Calculated properties

* (101) alpha-tungstia surface (space group P4/nmm), top layer a half-occupied layer of O, then O: DFT-r2SCAN E_surf 0.48 J m⁻²
* BiGeTe3 (space group P-31m), N on Te's site: r²SCAN+rVV10 with HSE06 band edges ε(0/-) − Ev 0.01 eV, Ec − ε(0/-) 0.74 eV
* CdxZn1−xSe (x = 0.486) (space group F-43m), configurationally random alloy: r²SCAN+rVV10 atomic volume 25.1 Å3/atom
* theta-aluminum(III) oxide (space group C2/m), C_O defect, 4i position, fractional coordinates 0.5, 0, 0.76: r²SCAN with HSE06 band edges (remark: further charges may be stable) ε(0/-) − Ev 3.85 eV, Ec − ε(0/-) 2.71 eV, ε(-/2-) − Ev 5.91 eV, Ec − ε(-/2-) 0.66 eV
* (111) PrAsSe surface (space group P4/nmm), top layer Pr, then Se: DFT-r2SCAN scalar surface stress ½ Tr f (positive if tensile) 0.1 N/m
* ThCl4 (space group I41/amd), self-trapped electron: r²SCAN+rVV10 polaron stabilization energy 0.61 eV, level position below the CBM 1.33 eV, lattice distortion energy 0.72 eV, migration barrier 0.18 eV
* Cu2ZrTe3 (space group C2/m), Cu on Zr's site: r²SCAN+rVV10 with HSE06 band edges (remark: further charges may be stable) N_unpaired (q = -2) 1
* BaSr(O2)2 (space group C2/m): DFT-r2SCAN formation energy from the elements -2.06 eV atom⁻¹
* cubic scandium(III) nitride, Fe_Sc defect: r²SCAN with HSE06 band edges ε(2+/+) − Ev 0.05 eV, Ec − ε(2+/+) 0.87 eV, ε(+/0) − Ev 0.12 eV, Ec − ε(+/0) 0.80 eV
* beta-gallium sesquioxide (space group C2/m), C_O–Ca_Ga complex: DFT-r2SCAN Eb (C_O⁺ + Ca_Ga⁻ ⇌ (C_O-Ca_Ga)⁰, positive = bound) 0.74 eV, Eb (C_O⁻ + Ca_Ga⁻ ⇌ (C_O-Ca_Ga)²⁻, positive = bound) -1.04 eV
* TaMo2O6 (space group P42nm): r²SCAN+U atomic volume 11.8 Å3/atom
* delta-GeS2 (space group I41/acd), (112) surface, ending in 0.5 S (out of 5 S) over Ge, 4.5 S (out of 5 S) and 3 S: r²SCAN+rVV10 outward relaxation of surface S atoms relative to the slab center 0.03 Å
* (150) Bi2OS2 surface (space group Cmc21), top layer a half-occupied layer of O2S2, then Bi: DFT-r2SCAN E_surf 0.39 J m⁻²
* Ag2HgSnSe4 (space group Pmn21), Li_Hg defect, under the most favorable growth conditions for the defect: r²SCAN+rVV10 with HSE06 band edges (remark: further charges may be stable) defect formation energy at mid-gap 0.30 eV
* (102) ScSbTe3 surface (space group Pnma), top layer Sb (out of SbTe3), then Te, 2 Te (out of SbTe3), Sc and Te, from the bulk band edges: DFT-HSE06 ionisation energy 4.63 eV
* wollastonite (monocalcium silicate) (space group P-1), C_O defect, 2i position, fractional coordinates 0.27, 0.32, 0.28: r²SCAN with HSE06 band edges zero-phonon line (ZPL) for hole capture at q = -1 3.80 eV, Franck–Condon shift for hole capture at charge -1 1.26 eV, average phonon energy ⟨ħω⟩ for hole trapping at a defect of charge -1 69 meV, lower-bound estimate of the Huang–Rhys parameter S for hole trapping in charge state -1 18.1, ΔEb (classical, nonradiative hole capture, q = -1) 1.29 eV, emission peak energy for radiative hole capture in charge state -1 2.55 eV
* ZnTaO3F (space group P-1), Li_Zn defect: r²SCAN with HSE06 band edges (remark: further charges may be stable) N_unpaired (q = 0) 1, N_unpaired (q = -1) 0.00
* Ca5Sn2As6 (space group Pbam), Pm on Ca's site, site 4g at 0.13 0.57 0, in the growth that favours it most: r²SCAN+rVV10 with HSE06 band edges (remark: further charges may be stable) defect formation energy at mid-gap 0.68 eV
* SrRu2P2 (space group I4/mmm), isolated S impurity: DFT-r2SCAN (remark: it replaces P; with a chemical potential of -2.35 eV for the replaced atom) solution energy E_sol (elemental solute reference) -1.95 eV
* (1110) Mg5TeSe4 surface (space group I-4m2), top layer Mg5TeSe4, then Mg5TeSe4: r²SCAN+rVV10 outward relaxation of surface Se atoms relative to the slab center 0.09 Å, outward relaxation of surface Te atoms relative to the slab center 0.33 Å
* SrPtGe3 (space group I4mm), (001) surface, ending in half a plane of Sr over Ge and, on the other side, ending in half a plane of Sr over Pt: DFT-r2SCAN surface energy γ̄ (mean of top and bottom surfaces) 1.07 J m⁻², average tensile surface stress (τ11 + τ22)/2 0.0 N/m
* Ni3Pd2 (space group R-3m), (10-11) surface, ending in Ni over Pd, Ni and Pd: DFT-r2SCAN electron work function 4.67 eV
* (100) distrontium divanadate surface (space group P-1), top layer O, then O and O, from the bulk band edges: DFT-HSE06 ionisation energy 7.51 eV
* Zr(S1−xOx)2 (x = 0.372) (space group P-3m1), configurationally random alloy: r²SCAN+rVV10 (remark: The cell didn't keep the structure that is given, since its atoms lie 0.35 Å (rms) from their sites, so its values are those of a distorted form) atomic volume 21.0 Å3/atom